Bi2CuZr6 (P-62m) was studied in r2SCAN meta-GGA, where its wavelength (dip in reflectance) equals 670 nm and its reflectance (dip in reflectance) equals 49 %. F6HoRb2Tl (I4/m) was studied in r2SCAN meta-GGA, where its field gradient Vzz (Rb) equals -6.36 ×10²¹ V/m², its field gradient's asymmetry (Rb) equals 0.00, its quadrupole coupling size (Rb) equals 20.5 MHz, its highest NQR line (Rb) equals 10.3 MHz, its field gradient Vzz (Tl) equals -1.16 ×10²¹ V/m² and its field gradient's asymmetry (Tl) equals 0.00. AlAu6CuSr2 (C2/m) was studied in r2SCAN meta-GGA, where its elastic constant (C44) equals 29.8 GPa, its elastic constant (C55) equals 29.0 GPa, its elastic constant (C66) equals 31.4 GPa, its elastic constant (C15) equals 3.1 GPa, its elastic constant (C25) equals -13.5 GPa and its elastic constant (C35) equals 1.4 GPa. Within r2SCAN meta-GGA, PPdPtSr (Imm2) is found to have a mean Bader basin volume (Sr) of 17.6 Å³, a mean Bader basin volume (Pd) of 23.1 Å³, a mean Bader basin volume (Pt) of 26.6 Å³ and a mean Bader basin volume (P) of 16.8 Å³. MnRuV (I4mm) was studied in r2SCAN meta-GGA, where its net moment equals 0.00 μB per atom. AsGe3Pt4Sr2 (P-4m2) was studied in r2SCAN meta-GGA, where its energy of formation equals -0.85 eV per atom. bismuth nickelate (R-3) was studied in r2SCAN+U, where its mean Bader charge (Bi) equals 2.11 e, its mean Bader charge (Ni) equals 1.36 e and its mean Bader charge (O) equals -1.15 e. N2SY3 (P-3m1) was studied in r2SCAN meta-GGA, where its wavelength (dip in reflectance) equals 510 nm and its reflectance (dip in reflectance) equals 8 %. Within r2SCAN meta-GGA, Al2Rh4ScZn (P4/mmm) is found to have a mean Bader charge (Sc) of 1.58 e, a mean Bader charge (Rh) of -1.43 e, a mean Bader charge (Zn) of 0.44 e and a mean Bader charge (Al) of 1.84 e. Within r2SCAN+rVV10, C17H12ClNO (P-1) is found to have an electron mass (at 14° from b) of 6.1 m_e, an electron mass (at 17° from the normal to the bc plane) of 12 m_e and an electron mass (at 11° from c) of 28 m_e. Mg3FeO4 (P-1) was studied in r2SCAN+U, where its mean Bader basin volume (Mg) equals 4.5 Å³, its mean Bader basin volume (Fe) equals 9.0 Å³ and its mean Bader basin volume (O) equals 13.5 Å³. GePd6Sr2 (P-3m1) was studied in r2SCAN meta-GGA, where its nearest neighbours (Pd–Ge) equals 2.49 Å and its nearest neighbours (Sr–Pd) equals 3.01 Å.